Task: estimate the ωB97M-V//r2SCAN+rVV10 result for the reaction Zr* + 4 F* + 2 CF3COOH(g) → Zr vacancy + ZrF2(CF3COO)2(g) + 2 HF(g) at a top Zr atom (originally bonded to 6 F) on β-ZrF4(100) (1.54 nm² cell) (remark: r2SCAN+rVV10 missed its lab check on which materials etch).
Answer: ΔE_overall per atom removed 3.90 eV

Task: estimate the rev-vdW-DF2//r2SCAN+rVV10 result for the etch reaction CuCl2(s) + 2 Htfac(g) → Cu(tfac)2(g) + 2 HCl(g) (tfac = trifluoroacetylacetonate) of bulk CuCl2 (C2/m) (remark: only r2SCAN+rVV10 has a lab check's verdict).
Answer: ΔE_overall per atom removed 1.41 eV

Task: estimate the ωB97M-V//r2SCAN+rVV10 result for the reaction Pb* + 2 F* + Zn(C2H5)2(g) → Pb vacancy + PbF(C2H5)(g) + ZnF(C2H5)(g) at a top Pb atom (originally bonded to 7 F) on β-PbF2(111) (1.35 nm² cell) (remark: r2SCAN+rVV10 missed its lab check on which materials etch; may include a rearrangement of the surface; the vacancy's form may be peculiar to r2SCAN+rVV10).
Answer: ΔE_overall per atom removed 3.19 eV

Q: What does rev-vdW-DF2//r2SCAN+rVV10 give for the reaction Zr* + 4 F* + C2H6(g) → Zr vacancy + ZrF3(C2H5)(g) + HF(g) at a top Zr atom (originally bonded to 6 F; already out on the surface, 6.4 Å from its lattice site) on F-covered monoclinic ZrO2(-111), 18.0 F atoms/nm² (reconstructed surface, 1.33 nm² cell) (remark: r2SCAN+rVV10 missed its lab check on which materials etch; the surface has many rebuilt forms, and lower ones may exist; the surface is metastable, as it has a lower form)?
A: The ΔE_overall per atom removed is 4.39 eV.